CCN/t-MoSi2(112) (Si-terminated) / rev-vdW-DF2 / net Bader charge on the adsorbate: -2.28 e / work function change on adsorption (one adsorbate per 1.24 nm²): 0.23 eV / highest harmonic wavenumber of the adsorbate: 1703 cm-1
ZrCp(NMe2)3 adsorbed on fluorinated monoclinic HfO2(001), with 7.6 bridging F per nm², coverage 0.95 per nm², intact / r2SCAN+rVV10 (remark: one of several forms of this termination; the surface is metastable, as it has a lower form) / net Bader charge on the adsorbate: 0.27 e / vacuum level shift on adsorption: -1.21 eV